First-principles data

Vanadium substituting for Sb in rhombohedral Sb2Se2S (space group R-3m) was studied in r2SCAN+rVV10, against HSE06's band edges, where its defect's acceptor level, above the valence-band top equals 0.27 eV and its defect's deepest level, from the nearer band edge equals 0.04 eV.